GGA-PBEsol gives Al<sub>2</sub>Cu<sub>4</sub>AgNi (R3m) (-0.8% uniaxial strain along [11-20]) a mean atomic volume of 12.5 Å³ per atom.
GGA-PBEsol gives Zr<sub>3</sub>O (P6<sub>3</sub>22) (-1.5% uniaxial strain along [11-20], other dimensions held) a calculated E<sub>gap</sub> of 0.00 eV.
GGA-PBE predicts that GeWO5 (I4mm) (at 1.5 GPa) has a calculated minimum direct energy gap of 2.163 eV.
GFN1-xTB (tight binding) gives HfZr3S8 (I-42m) a calculated E<sub>gap</sub> of 0.70 eV.
MACE-MPA-0 (machine-learned potential) predicts that Zn<sub>3</sub>SiSe (P3m1) has a min. optical phonon freq. at Γ (imag. as negative) of 19.16 cm-1.
PBE0@PBE gives MoW<sub>3</sub>S<sub>4</sub>Se<sub>4</sub> (Cm) (+1.6% biaxial strain in the (100) plane, other dimensions held) a calculated E<sub>gap</sub> of 1.93 eV.
When unstrained AlSb (zincblende, F-43m) is measured, the static permittivity is 11. GGA-PBEsol gives wurtzite AlSb (P6<sub>3</sub>mc) (+0.5% biaxial strain in the (11-20) plane) (remark: doubtful) a static dielectric constant of 13.1.
SevenNet-0 (machine-learned potential) gives ZnMg<sub>3</sub>S<sub>4</sub> (Pm-3m) a longitudinal wave velocity of the polycrystalline aggregate of 6.194 km s⁻¹, a transverse sound velocity v<sub>t</sub> of the polycrystalline aggregate of 3.396 km s⁻¹ and a Debye temperature from elastic constants of 433.6 K.
GGA-PBE gives Sc3AlO6 (Cm) (on the lattice of Ga3AlO6) a harmonic average of the effective mass of holes over crystal directions of 1.776 m_0.
LDA predicts that In<sub>4</sub>As<sub>3</sub>N (P-43m) has a DOS within ~0.2 eV of E<sub>F</sub> of 0.092 states/eV per atom.
GGA-PBE gives VAl3O6 (R3) a mean atomic volume of 9.2 Å³ per atom.
GGA-PBE gives SnGeSi<sub>8</sub> (R3m) a lattice parameter a of 3.962 Å, a length of lattice vector c of 48.71 Å, a volumetric mass density of 3.129 g/cm3 and an average distance from each atom to its closest neighbor of 2.393 Å.
r²SCAN gives 211 MAX phase AlNb<sub>2</sub>C (at 6 GPa) a DOS within ~0.2 eV of E<sub>F</sub> of 0.346 states/eV per atom.
r²SCAN predicts that Ni<sub>4</sub>GeSi<sub>3</sub> (Pm) has a DOS within ~0.2 eV of E<sub>F</sub> of 0.284 states/eV per atom.
PET-OMat-S (machine-learned potential) predicts that γ-Si3N4 (Fd-3m) has an energy relative to the P63/m phase of 151.7 meV atom⁻¹.
HSE06@PBE gives SnZrHfSiO<sub>8</sub> (Pmmm) (+4.5% shear strain between [010] and [100]) a calculated E<sub>gap</sub> of 3.64 eV.